Calculated properties

Within r²SCAN molecular dynamics, the recoil ejection of Si(CH3) from the surface of α-cristobalite SiO2(101) with 4.9 Si-CH3 per nm² (kick along the outward normal to the group Si(CH3) as a whole, which has 3 Si-O bonds to the surface and whose Si lies 2.42 Å below the highest atom, 1.63 nm² cell at 0 K) (remark: not checked against measurements; a weaker kick already tears the group apart; the threshold for a recoil of one of its atoms alone could be quite different) is found to have a threshold recoil energy for ejection of Si as SiO of 26.6 eV.
The recoil ejection of SiHF from the surface of Si(110), with one H on each top Si atom, then modified (added HF: 0.8 per nm²) (kick along the outward normal to the group SiHF as a whole, which has 2 Si-Si bonds to the surface and whose Si lies 1.45 Å below the highest atom, 1.25 nm² cell at 0 K) was studied in r²SCAN molecular dynamics (remark: this method missed its lab check on differences between elements' cohesive energies; the threshold for a recoil of one of its atoms alone could be quite different), where its recoil energy at the ejection threshold equals 6.39 eV and its ratio of the recoil energy threshold to the removal energy with atoms held fixed equals 1.35.